Calculations on tetragonal intermetallic La₂Rh₂Li (space group P4/mbm) with PET-OMAD-S (machine-learned potential) yield a K_0 of 68 GPa.

With GGA-PBE, we obtain for a two-dimensional structure of ordered BiAsSe₀.₅TeS₁.₅ (fixed Bi₂Sb₂SeTe₂S₃ cell) a mean NN distance of 2.647 Å, a vertical distance between the top and bottom atoms of 7.235 Å and an average distance from the As site to the atoms in its nearest-neighbour shell of 2.749 Å.

Calculations on cubic intermetallic Mo₂Rh (space group Fm-3m) (at 3 GPa) with GGA-PBE yield a DOS within ~0.2 eV of E_F of 1.068 states/eV per atom and a Fermi velocity averaged over the Fermi surface of 3.839 10⁵ m/s.

Calculations on tetragonal Hf₅C₂N₃ (space group I4/mmm) with PET-OMat-S (machine-learned potential) yield a stiffness matrix element C44 of 137.2 GPa.

With rSCAN, we obtain for a two-dimensional structure of ordered W₀.₅Mo₀.₅Se₂ (biaxially strained in plane by +1%) an IP of 5.55 eV.

Calculations on trigonal hafnium zirconium niobium nitride HfZrNbN₃ (space group P-3m1) (biaxially strained by -3% in the (0001) plane) with GGA-PBEsol yield a unit-cell parameter a of 3.073 Å, a lattice parameter c of 15.92 Å, a theoretical density of 10.32 g/cm³, a mean NN distance of 2.200 Å, a shortest bond length from N to its first coordination sphere of 2.183 Å and a d_max from N to its first coordination shell of 2.260 Å.

Calculations on hexagonal GaBS₂ (space group P-6m2) (biaxially strained by -1.2% in the (0001) plane) with HSE06@PBE yield a calculated minimum direct band gap of 3.596 eV.

With PBE+D3(BJ), we obtain for WMoS2Se2 (space group P-6m2) (-1% uniaxial strain along [1-100]) an avg. transverse strain ε_T of 0.174 %.